DFT results

Calculations on C at the Σ13 (431)[-111] symmetric tilt grain boundary in bcc Mo (0.99 solute atoms per nm²) with r²SCAN (remark: this method missed its lab check) yield a lowest segregation energy E_seg,min with respect to the most stable solute site in bulk Mo (negative if bound) of -1.77 eV.